First-principles data

r2SCAN ΔSCF run on monoclinic ZrO2 [P2_1/c], (Ge_Zr + Ge_Zr) complex, charge -2, atom: Ge with 6 O at 1.86 to 2.25 Å, part of the defect (remark: such values missed their lab check) finished: ΔE_B(Ge 2p) relative to Ge_Zr (q = 0) = -0.42 eV, initial-state contribution to the Ge 2p core-level shift relative to substitutional Ge on the Zr site in charge state 0 = -0.38 eV, final-state contribution to the Ge 2p core-level shift relative to Ge on the Zr site in charge state 0 = -0.04 eV
r2SCAN ΔSCF run on rutile GeO2, Hg_Ge, charge -2, atom: Ge with 6 O at 1.80 to 1.94 Å, 2.9 Å from the defect (remark: such values missed their lab check) finished: Ge 2p XPS chemical shift relative to the defect-free host = -0.96 eV, initial-state contribution to the Ge 2p core-level shift relative to the perfect crystal = -0.98 eV, screening contribution to the Ge 2p binding-energy shift with respect to the pristine crystal = 0.02 eV